DFT results

According to r2SCAN+rVV10 with HSE06 band edges, Pn-3m Cu2O(110) on Fm-3m NaBr(110) has a valence offset (film less substrate) of 2.94 eV and a conduction offset (film less substrate) of -0.447 eV. At the r2SCAN+rVV10 with HSE06 band edges level, Fm-3m CeO2(110) on P42/mnm MgF2(100) shows a valence offset (film less substrate) of 5.01 eV and a conduction offset (film less substrate) of -1.14 eV. According to r2SCAN+rVV10 with HSE06 band edges, the cubic InP(110)/cubic Mg3P2(110) heterojunction has a valence offset (film less substrate) of 0.546 eV and a conduction offset (film less substrate) of -0.303 eV. According to r2SCAN+rVV10 with HSE06 band edges, the tetragonal Ba2ZnN2(001)/tetragonal BaTiO3(100) heterojunction has a valence offset (film less substrate) of 1.07 eV and a conduction offset (film less substrate) of -1.03 eV. According to r2SCAN+rVV10 with HSE06 band edges, P4/nmm BiOI(001) on P21/c TaON(111) has a valence offset (film less substrate) of 0.212 eV and a conduction offset (film less substrate) of -0.854 eV. According to r2SCAN+rVV10 with HSE06 band edges, P-3m1 Ge2Sb2Te5(0001) on Fd-3m Si(111) has a valence offset (film less substrate) of 0.411 eV and a conduction offset (film less substrate) of -0.372 eV. At the r2SCAN+rVV10 with HSE06 band edges level, the t-ZrO2(100)/cubic ScAuSn(110) heterojunction shows a valence offset (film less substrate) of -4.91 eV and a conduction offset (film less substrate) of 0.623 eV. At the r2SCAN+rVV10 with HSE06 band edges level, the tetragonal BaZrN2(001)/cubic Ge(100) heterojunction shows a valence offset (film less substrate) of -2.18 eV and a conduction offset (film less substrate) of -0.868 eV. At the r2SCAN+rVV10 with HSE06 band edges level, P-3m1 CaMg2N2(0001) on Fd-3m Ge(111) shows a valence offset (film less substrate) of -1.12 eV and a conduction offset (film less substrate) of 1.51 eV. According to r2SCAN+rVV10 with HSE06 band edges, the hexagonal K3As(0001)/cubic SrTiO3(110) heterojunction has a valence offset (film less substrate) of 3.05 eV and a conduction offset (film less substrate) of 0.439 eV. At the r2SCAN+rVV10 with HSE06 band edges level, the cubic ZnS(110)/tetragonal SnO2(100) heterojunction shows a valence offset (film less substrate) of 2.15 eV and a conduction offset (film less substrate) of 2.70 eV. At the r2SCAN+rVV10 with HSE06 band edges level, the orthorhombic In4Se3(100)/tetragonal Sm2O2Te(102) heterojunction (remark: 4f levels left out) shows a valence offset (film less substrate) of 0.502 eV and a conduction offset (film less substrate) of -0.900 eV. According to r2SCAN+rVV10 with HSE06 band edges, the cubic SrZrO3(100)/trigonal TiS2(0001) heterojunction has a valence offset (film less substrate) of -0.473 eV and a conduction offset (film less substrate) of 3.76 eV. At the r2SCAN+rVV10 with HSE06 band edges level, Pmn21 Cu2HgSiSe4(110) on P-1 HfZrO4(101) [baddeleyite (-101)] shows a valence offset (film less substrate) of 2.17 eV and a conduction offset (film less substrate) of -2.16 eV. According to r2SCAN+rVV10 with HSE06 band edges, the rhombohedral AlF3(01-12)/rhombohedral InGaZnO4(11-20) heterojunction has a valence offset (film less substrate) of -4.06 eV and a conduction offset (film less substrate) of 3.70 eV. According to r2SCAN+rVV10 with HSE06 band edges, the cubic CsF(100)/hexagonal InN(11-20) heterojunction has a valence offset (film less substrate) of -4.05 eV and a conduction offset (film less substrate) of 2.62 eV.